DFT results

formula, system, method, remark, result
N on O's site in amorphous In-Ga-Zn oxide (In:Ga:Zn = 2:1:2), "at an O site originally bonded to Zn at 1.98 Å, In at 2.08 Å, In at 2.09 Å, Fermi level at the conduction band minimum, against ½N2 and ½O2", r²SCAN, "a learned potential made the glass; not checked against measurements, and a related check on crystals missed; one site in one model", charged-state formation energy (q = +1) 5.31 eV; charged-state formation energy (q = -1) 4.22 eV
Rh(111) with adsorbed CH3CHC, -, rev-vdW-DF2, this method missed its lab check, E_form using CH4 gas and H2 gas as references 1.98 eV
F on O's site in amorphous InGaZnO4 of low density (4.75 g/cm³), "at an O site originally bonded to Ga at 1.82 Å, In at 2.15 Å, In at 2.16 Å, Fermi level at the conduction band minimum, against ½F2 and ½O2", r²SCAN, a learned potential made the glass; not checked against measurements; one site in one model; includes a lasting rearrangement of the glass, charged-state formation energy (q = -1) -0.15 eV
cyclo[BBB] adsorbed on Ru(0001), -, rev-vdW-DF2, "this method missed its lab check; some starts fell apart, so it may be short-lived", E_form using BH3 gas and H2 gas as references -3.15 eV
Ir(111) with adsorbed CH3CH2C(O)CHCHCHCH, -, rev-vdW-DF2, this method missed its lab check, "energy of formation from CH4(g), H2O(g) and H2(g) 5.36 eV"
atomic H adsorbed on Si/Ti-terminated C54-TiSi2(131) (axes a < b < c), -, rev-vdW-DF2, this method missed its lab check, formation energy referenced to gas-phase H2 -0.24 eV
RhCl(CO) adsorbed on Si-terminated MnP-type RhSi(011) (axes b < a < c), -, r2SCAN+rVV10//rev-vdW-DF2, "the same calculation in rev-vdW-DF2 missed its lab check; some starts fell apart, so it may be short-lived", "ΔEf (vs. Rh(s), CH4(g), H2O(g), HCl(g), H2(g)) 0.28 eV"
TiNCl3 on N/Ti-terminated TiN(100), -, rev-vdW-DF2, this method missed its lab check, "formation energy referenced to solid Ti and gas-phase HCl, NH3 and H2 -6.59 eV"